Simulation summary

We ran DFT (r2SCAN) on the Mo2TcSi (221) surface (P42/mmc) and found that its E_surf is 2.73 J/m2.
We ran DFT (r2SCAN) on the TaMoCN (10-11) surface (P3m1) and found that its E_surf is 3.20 J/m2.
When the Pt2Mo-type MoNi2 (010) surface (non-spin-polarized) is calculated with DFT (r2SCAN), the E_surf is 2.86 J/m2.
When the CuSi2BAs4 (114) surface (I-4) is calculated with DFT (r2SCAN) (remark: may be polar), the E_surf is 0.90 J/m2.